Simulation summary

| Compound | Space group | Functional | Magnetization M [μB per atom] |
|---|---|---|---|
| LiSrCuO3 | Amm2 | r²SCAN+rVV10 | 0.0 |